crystal	space group	case	theory	remark	result
BP (boron phosphide)	No. 216	sheared along [1-10] on (111), cell otherwise free to relax	DFT-r2SCAN	-	lowest phonon frequency at 28% shear strain (small-supercell wavevectors, translational modes excluded, negative if imaginary) 6.61 THz
tetragonal SrTiO3	I4/mcm	Ru on Ti's site, charge 0, spin 1, about C1 symmetry, nucleus: Sr with 12 O at 2.65 to 2.87 Å, 3.39 Å from the atom with the most spin	r²SCAN on HSE06 geometries	some of the distortion may be the host's own	integrated spin magnetization in the atom's Voronoi volume 0.002 electrons
Ag in place of one Sc atom 2.6 Å below the Sc-terminated ScSi(010) surface	-	axes c < a < b	BEEF-vdW on rescaled rev-vdW-DF2 geometries	the same calculation in rev-vdW-DF2 missed its lab check on pure metals	substitution energy E_sub (Ag on the Sc site, elemental solid reference states) 2.53 eV; E_seg (vs. equivalent site 4.8 Å deep, negative when this site is preferred) 0.00 eV
C on Si's site with added F near the interface of nitrided SiO2 on the polar faces of 4H-SiC	-	0.7 Å into 4H-SiC from interface 1, Si face (0001) of 4H-SiC against nitrided SiO2	DFT-r2SCAN	one site in one model; shallow levels aren't counted	lowest-formation-energy charge state with the Fermi level at the valence band edge of 4H-SiC 1 e; equilibrium charge state at EF = EC in 4H-SiC -1 e
perovskite BaTiO3 with 2 Na for Ba and 2 Nb for Ti in 8 formula units	-	one quasi-random cell, stress-free, space group Cm, pseudocubic axes a ≤ b ≤ c	DFT (LDA)	the same calculation in r2SCAN+rVV10 missed its lab check; the cell is polar, so this may be a frozen ferroelectric's response	polar soft-mode frequency ωSM along a 79 cm⁻¹; b-axis soft-mode frequency 79 cm⁻¹; soft-mode frequency (E ∥ c) 87 cm⁻¹; soft-mode fraction of the ionic dielectric constant along a 0.26; fraction of the b-axis ionic permittivity due to the soft mode 0.26; fraction of the c-axis ionic permittivity due to the soft mode 0.18
BN (boron nitride)	No. 216	Zn replacing B, total magnetic moment 2 μB for q = +1 and 1 μB for q = 0	DD-r²SCAN	-	ΔQ (+1/0) 0.55 amu^½ Å; largest single-atom relaxation between charge states +1 and 0 0.04 Å
adsorbed SiH2I on the Si-terminated CoSi2(111) slab with a preadsorbed iPr-dad coverage of 0.7 nm⁻²	-	1.49 nm² cell, iPr-dad: 1,4-diisopropyl-1,4-diazabutadiene	r²SCAN+rVV10//rev-vdW-DF2	the same calculation in rev-vdW-DF2 missed its lab check on clean surfaces; the clean surface's cell may differ in width	E_ads − E_ads(clean surface), positive if weaker -0.24 eV
GaP (gallium phosphide)	No. 216	P-site S impurity at the Lomer edge dislocation with Ga core, Burgers vector 1/2⟨110⟩, line along ⟨110⟩, glide plane (001), core structure: 5/7 ring, one defect per 15.4 Å of line	dielectric-dependent r²SCAN hybrid on r²SCAN geometries	the same calculation in r2SCAN missed its lab check in Si; includes the potential of a charged line, which depends on the cell; the crystal between the cell's cores is strongly sheared	binding energy to the dislocation in charge state +1 (positive = attractive) 1.01 eV